First-principles data

Al1 Be4 Cu1 (F4̄3m), hydrogen interstitial defect (Hᵢ) / r2SCAN / interstitial hydrogen binding energy -1.51 eV / relaxation volume Ω_rel of an interstitial hydrogen atom 4.9 Å^3 / net cell magnetic moment change ΔM for one added H atom 0.00 μ_B
Zr8C4O3 (C2/m), interstitial H / r2SCAN / interstitial hydrogen binding energy 0.51 eV / relaxation volume Ω_rel of an interstitial hydrogen atom -0.7 Å^3 / net cell magnetic moment change ΔM for one added H atom 0.00 μ_B
WNi4 (I4/m), interstitial H / r2SCAN (remark: in a cell of 15 atoms) / interstitial hydrogen binding energy -0.05 eV / relaxation volume Ω_rel of an interstitial hydrogen atom 2.3 Å^3
NbW2Mo (Immm), interstitial H / r2SCAN / interstitial hydrogen binding energy -0.31 eV / relaxation volume Ω_rel of an interstitial hydrogen atom 2.9 Å^3 / net cell magnetic moment change ΔM for one added H atom 0.00 μ_B
Mg6 Zn7 (R3̄m), hydrogen interstitial defect (Hᵢ) / r2SCAN / interstitial hydrogen binding energy -0.17 eV / relaxation volume Ω_rel of an interstitial hydrogen atom 2.1 Å^3 / net cell magnetic moment change ΔM for one added H atom 0.00 μ_B
Al1 Co14 (P4₂/mnm), hydrogen interstitial defect (Hᵢ) / r2SCAN / interstitial hydrogen binding energy -0.44 eV / relaxation volume Ω_rel of an interstitial hydrogen atom 2.4 Å^3 / net cell magnetic moment change ΔM for one added H atom -0.51 μ_B / loss of net moment upon insertion of a single hydrogen atom 0.51 μ_B
SrMg16Al12 (I-43m), interstitial H / r2SCAN / interstitial hydrogen binding energy -0.30 eV / relaxation volume Ω_rel of an interstitial hydrogen atom 3.1 Å^3 / net cell magnetic moment change ΔM for one added H atom 0.00 μ_B
Al6 Co1 (C2/c), hydrogen interstitial defect (Hᵢ) / r2SCAN / interstitial hydrogen binding energy -0.68 eV / relaxation volume Ω_rel of an interstitial hydrogen atom 3.8 Å^3 / net cell magnetic moment change ΔM for one added H atom 0.00 μ_B
Ir1 Zn15 (P6̄m2), hydrogen interstitial defect (Hᵢ) / r2SCAN / interstitial hydrogen binding energy -0.79 eV / relaxation volume Ω_rel of an interstitial hydrogen atom 5.5 Å^3 / net cell magnetic moment change ΔM for one added H atom 0.00 μ_B
Hf3 N1 Zn3 (Fd3̄m), hydrogen interstitial defect (Hᵢ) / r2SCAN / interstitial hydrogen binding energy 0.49 eV / relaxation volume Ω_rel of an interstitial hydrogen atom 0.3 Å^3 / net cell magnetic moment change ΔM for one added H atom 0.00 μ_B
B2 Nb2 Ru1 (P4/mnc), hydrogen interstitial defect (Hᵢ) / r2SCAN / interstitial hydrogen binding energy -0.03 eV / relaxation volume Ω_rel of an interstitial hydrogen atom 1.8 Å^3 / net cell magnetic moment change ΔM for one added H atom 0.00 μ_B
Al1 C1 N1 Si1 (P3m1), hydrogen interstitial defect (Hᵢ) / r2SCAN / interstitial hydrogen binding energy -2.68 eV / relaxation volume Ω_rel of an interstitial hydrogen atom 2.1 Å^3 / net cell magnetic moment change ΔM for one added H atom 1 μ_B
Co28Al (I-43m), interstitial H / r2SCAN / interstitial hydrogen binding energy -0.36 eV / relaxation volume Ω_rel of an interstitial hydrogen atom 2.2 Å^3 / net cell magnetic moment change ΔM for one added H atom -0.01 μ_B / loss of net moment upon insertion of a single hydrogen atom 0.01 μ_B
MoNi2Rh (Pmm2), interstitial H / r2SCAN / interstitial hydrogen binding energy -0.17 eV / relaxation volume Ω_rel of an interstitial hydrogen atom 2.1 Å^3 / net cell magnetic moment change ΔM for one added H atom 0.00 μ_B
As1 Mg3 Rh4 (I4/mmm), hydrogen interstitial defect (Hᵢ) / r2SCAN / interstitial hydrogen binding energy 0.09 eV / relaxation volume Ω_rel of an interstitial hydrogen atom 3.9 Å^3 / net cell magnetic moment change ΔM for one added H atom 0.00 μ_B
Rh7B3 (P63mc), interstitial H / r2SCAN / interstitial hydrogen binding energy -0.03 eV / relaxation volume Ω_rel of an interstitial hydrogen atom 2.6 Å^3 / net cell magnetic moment change ΔM for one added H atom 0.00 μ_B
Ca3 Ga2 Sn2 (Immm), hydrogen interstitial defect (Hᵢ) / r2SCAN / interstitial hydrogen binding energy 0.11 eV / relaxation volume Ω_rel of an interstitial hydrogen atom -0.6 Å^3 / net cell magnetic moment change ΔM for one added H atom 0.00 μ_B
Al2 Ni6 Zr3 (Im3̄m), hydrogen interstitial defect (Hᵢ) / r2SCAN / interstitial hydrogen binding energy 0.82 eV / relaxation volume Ω_rel of an interstitial hydrogen atom -0.4 Å^3 / net cell magnetic moment change ΔM for one added H atom 0.00 μ_B
ZrNbAl6 (P4/mmm), interstitial H / r2SCAN / interstitial hydrogen binding energy -0.23 eV / relaxation volume Ω_rel of an interstitial hydrogen atom 1.2 Å^3 / net cell magnetic moment change ΔM for one added H atom 0.00 μ_B
Ba2 Fe6 O11 (Pnnm), hydrogen interstitial defect (Hᵢ) / r²SCAN+U / interstitial hydrogen binding energy 0.13 eV / relaxation volume Ω_rel of an interstitial hydrogen atom 4.7 Å^3 / net cell magnetic moment change ΔM for one added H atom 1 μ_B
WCoB (Pnma), interstitial H / r2SCAN / interstitial hydrogen binding energy -0.98 eV / relaxation volume Ω_rel of an interstitial hydrogen atom 2.2 Å^3 / net cell magnetic moment change ΔM for one added H atom 0.00 μ_B
N6 Sc8 Zr1 (R3̄), hydrogen interstitial defect (Hᵢ) / r2SCAN / interstitial hydrogen binding energy 0.70 eV / relaxation volume Ω_rel of an interstitial hydrogen atom -0.8 Å^3 / net cell magnetic moment change ΔM for one added H atom 0.00 μ_B
Mo1 Nb2 W1 (Immm), hydrogen interstitial defect (Hᵢ) / revTPSS (remark: in a cell of 8 atoms) / interstitial hydrogen binding energy -0.08 eV / relaxation volume Ω_rel of an interstitial hydrogen atom 3.3 Å^3
Hf5 N5 Zr1 (C2/m), hydrogen interstitial defect (Hᵢ) / r2SCAN / interstitial hydrogen binding energy 0.32 eV / relaxation volume Ω_rel of an interstitial hydrogen atom -0.1 Å^3 / net cell magnetic moment change ΔM for one added H atom 0.00 μ_B